## magnesium zinc indium selenide MgZn$_{2}$In$_{2}$Se$_{6}$ (P1, no. 1)
DFT (PBEsol) results
mean bond length at the Mg site for 4-fold coordination: 2.579 Å

## Mg$_{2}$Hg$_{2}$RhNi intermetallic (C2, no. 5)
DFT (PBEsol) results
mean bond length at the Mg site for 4-fold coordination: 2.661 Å
mean bond length at the Hg site for 4-fold coordination: 2.661 Å

## CdMgSSe (Pm)
DFT (r2SCAN) results
mean bond length at the Mg site for 4-fold coordination: 2.520 Å